Calculated properties

According to rev-vdW-DF2, As4Te3S3 [Cm] (-1.2% biaxial strain in the (001) plane) (remark: doubtful) has a hole effective mass (harmonic mean over directions) of 0.804 mₑ.

According to SevenNet-l3i5 (machine-learned potential), InGa3N3Sb [No. 8] (under biaxial strain of +2.4% in the (001) plane) has a mean atomic volume of 19 Å³/atom.

At the TASK level, CdClI [No. 11] shows an electron effective mass m* of 0.85 mₑ.

According to PBEsol, Ba3ScPt4 [No. 123] has a crystal density of 10.79 g cm⁻³, a mean distance to the closest neighbouring atom of 3.032 Å, a lattice parameter a of 3.543 Å, a unit-cell parameter c of 15.17 Å and an average nearest-neighbor distance at the 14-coordinate Ba site of 3.417 Å.

According to AM05, ordered NbSe0.5S0.5 [No. 8] (under biaxial strain of -2% in the (001) plane) has a calculated band gap of 0.0 eV.

At the LDA level, NbVPd6 [No. 187] shows a total magnetic moment per atom of 0.1 μB/atom.

According to PET-OMat-S (machine-learned potential), La2NiLiGe4 [No. 38] has a mean atomic volume of 20 Å³/atom.

At the MACE-MPA-0 (machine-learned potential) level, Ag2Sb2MnTe6 [No. 12] (remark: without LO-TO splitting) shows a highest-frequency Γ mode without LO–TO splitting of 177 1/cm.